Simulation summary

| Compound | Space group | Case | Method | Longitudinal elastic constant cl (input to AMSET) [GPa] |
|---|---|---|---|---|
| HgInAlTe₄ | I-4, tetragonal | temperature: 600, bands: hse06, carriers: holes, doping: 19 | strained cells' stresses (r2SCAN+rVV10) | 51 |
| CaMo₂O₄ | P-1, triclinic | temperature: 900, bands: hse06, carriers: electrons, doping: 19 | strained cells' stresses (r2SCAN) | 280 |
| Pt5SeS4 | P42/m | temperature: 600, bands: hse06, carriers: holes, doping: 19 | strained cells' stresses (r2SCAN) | 183 |
| Ag4MgCdGe2Te8 | P-4 | temperature: 900, bands: hse06, carriers: holes, doping: 19 | strained cells' stresses (r2SCAN) | 61 |
| Hg2GeTe4 | I-4 | temperature: 600, bands: hse06, carriers: electrons, doping: 19 | strained cells' stresses (r2SCAN+rVV10) | 55 |
| In₂Al₂SnTe₄ | C2, monoclinic | temperature: 600, bands: hse06, carriers: electrons, doping: 19 | strained cells' stresses (r2SCAN+rVV10) | 54 |
| Na₂MgSi | F-43m, cubic | - | strained cells' stresses (r2SCAN+rVV10) | 68 |
| 2H-LiTaSe₂ | - | temperature: 300, bands: hse06, carriers: holes, doping: 19 | strained cells' stresses (r2SCAN) | 146 |
| BaCu2TiTe4 | P3121 | temperature: 600, bands: hse06, carriers: electrons, doping: 19 | strained cells' stresses (r2SCAN) | 60 |
| Sc₂O₃ | R-3c, rhombohedral | temperature: 900, bands: hse06, carriers: electrons, doping: 19 | strained cells' stresses (r2SCAN) | 308 |
| Sc₂TeSe₂ | Immm, orthorhombic | - | strained cells' stresses (r2SCAN+rVV10) | 91 |
| Tl₂ZnSiTe₄ | I-42m, tetragonal | temperature: 600, bands: hse06, carriers: electrons, doping: 19 | strained cells' stresses (r2SCAN+rVV10) | 50 |